formula; space group; method; density of states within about 0.4 eV of the Fermi level [states/eV per atom]
In2NAs; Pm; DFT-LDA; 0.129